Calculated properties

## Bi4O4TeSe in Cmmm
GGA-PBEsol results
Bi$_{2}$O$_{2}$Se–Bi$_{2}$O$_{2}$Te mixing energy (I4/mmm endmembers as reference): 8.528 meV atom⁻¹